Computed values

- Pt4SSe5Te2 (Pm, monoclinic), neutral S(Pt) (next to 4 Se and 2 Te), 24-atom cell: rev-vdW-DF2 density of states within about 0.4 eV of the Fermi level 0.301 states/eV per atom
- TiRuNiAl (F-43m, cubic), neutral v(Ni), 32-atom cell: DFT-HSE06 density of states within about 0.4 eV of the Fermi level 0.399 states/eV per atom